Calculated properties

GaAs (space group F-43m), P on Ga's site at the As core of the 30° Shockley partial, Burgers vector 1/6⟨112⟩, line along ⟨110⟩, glide plane (111), core structure: glide set, with its core atoms paired along the line, one defect per 16.0 Å of line / r2SCAN meta-GGA / nearest-neighbor distance of P at the dislocation core, charge state 0: 2.41 Å / Loewdin partial charge of the phosphorus atom at the dislocation core, for overall defect charge 0: 0.13 e / distance from the dislocation core center to the most stable site, q = 0: 1.8 Å / excess Voronoi volume of its most stable site in the clean dislocation core, for charge state 0: 8.4 %
SiC (space group P6₃mc), phosphorus on the carbon sublattice at a threading edge dislocation with b = 1/3⟨11-20⟩, 4H polytype, b = 1/3⟨11-20⟩, line direction [0001], slip plane (11̄00), lowest-energy core found, defect spacing 10.1 Å along the line / r2SCAN meta-GGA / nearest-neighbour distance of P in the bulk, charge state +1: 2.15 Å / net charge on the phosphorus atom from Löwdin population analysis, for the bulk defect with total charge +1: -0.11 e
GaN (space group P6₃mc), phosphorus on the nitrogen sublattice at a threading edge dislocation with b = 1/3⟨11-20⟩, Burgers vector 1/3⟨11-20⟩, line along [0001], glide plane (1-100), core structure: 8 ring, one defect per 10.4 Å of line / r2SCAN meta-GGA / nearest-neighbour distance of P in the bulk, charge state 0: 2.20 Å / net charge on the phosphorus atom from Löwdin population analysis, for the bulk defect with total charge 0: -0.21 e / relaxation volume Ω_rel in the bulk for charge state 0: 14.3 Å3
BP (space group F-43m), P on B's site at the B core of the 30° Shockley partial, Burgers vector 1/6⟨112⟩, line along ⟨110⟩, glide plane (111), core structure: glide set, with its core atoms paired along the line, one defect per 12.8 Å of line / r2SCAN meta-GGA / nearest-neighbor distance of P at the dislocation core, charge state +2: 2.04 Å / Loewdin partial charge of the phosphorus atom at the dislocation core, for overall defect charge +2: 0.43 e / distance from the dislocation core center to the most stable site, q = +2: 0.6 Å / excess Voronoi volume of its most stable site in the clean dislocation core, for charge state +2: -3.9 %